LDA run on KLuO₂ [R3̄m], neutral vacancy on the lutetium sublattice, calculated in a cell of 28 atoms (remark: doubtful: the moment doesn't fit the electron count, so bands are partly filled on this k-mesh) finished: net spin magnetic moment per cell = 2.88 μ_B, largest on-site spin moment = 0.225 μ_B
PBEsol run on LaCo4B [P6/mmm], Gd substituting for La (18-fold site), 1 in 6 finished: N(E) within ~0.4 eV of EF = 1.149 states/eV per atom, spin polarisation in the vicinity of the Fermi level = -53.01 %, net spin magnetic moment per cell = 26.55 μ_B, largest on-site spin moment = 6.807 μ_B
PBEsol run on Cu₂OTi₃ [P4₁32] finished: bulk modulus B = 177 GPa
optB88-vdW run on TaNbC2 [P-1] finished: N(E) within ~0.4 eV of EF = 0.346 states/eV per atom
r2SCAN+SOC run on Au₂Ca₃Zn₉ [C2/m], neutral vacancy on the calcium sublattice (next to 2 Au and 14 Zn), calculated in a cell of 28 atoms finished: N(E) within ~0.4 eV of EF = 0.368 states/eV per atom
HSE06 run on Pt₂ScZn [P6₃/mmc] finished: calculated bandgap energy = 0.0 eV
HSE06 run on CaCuGe₂Pt [I4̄m2], (100) slab, thickness t = 6.3 Å (remark: doubtful) finished: N(E) within ~0.2 eV of EF = 0.472 states/eV per atom
MACE-MPA-0 (machine-learned potential) run on Co₄PdSe₈ [I4̄m2], neutral vacancy on the selenium sublattice (4-fold site), pure-element reservoirs, 26-atom supercell finished: E_form = 1.9 eV
TM run on Ca₂O₈Ru₃ [P1] finished: largest on-site spin moment = 1.479 μ_B
HSE06 run on AuBaMg, slab cut parallel to the (101) plane, ~12 Å thick, indexed on the ordered crystal's axes, outermost Au replaced by Si finished: workfunction = 3.5 eV
r2SCAN run on Se₄Ti₃ [P6₃/m], niobium substitutional on titanium, sublattice concentration 1/12 (remark: doubtful: the average over energy may be far from the value at the Fermi level itself, and can even change the other way) finished: N(E) within ~0.4 eV of EF = 0.585 states/eV per atom
r2SCAN run on AsK₂PSi [Ima2] finished: shear sound speed (polycrystalline) = 2.292 km/s, ΘD (elastic) = 249.2 K
PBEsol run on CaLa2Pt2 [P4/mbm] finished: average volume per atom = 25 A^3/atom
r2SCAN run on Nb₂Ni₉Ti₄ [Cm] finished: D_calc = 7.819 g/cc, average nearest-neighbor distance ⟨dNN⟩ = 2.485 Å, unit-cell edge length a = 8.292 Å, lattice constant b = 10.90 Å, cell length c = 5.901 Å, conventional unit cell angle β = 133.8 degrees
r2SCAN run on B₆NiTa₈ [C2/m], far configuration finished: N(E) within ~0.4 eV of EF = 0.393 states/eV per atom, pairwise interaction energy ΔE_int (positive = repulsive) = -0.339 eV
r2SCAN run on ordered Sr₀.₇₅Ca₀.₂₅Rh₂ [Cm], neutral vacancy on the strontium sublattice (next to 3 Ca, 12 Rh and 1 Sr), calculated in a cell of 36 atoms (remark: doubtful: the average over energy may be far from the value at the Fermi level itself, and can even change the other way) finished: N(E) within ~0.4 eV of EF = 1.052 states/eV per atom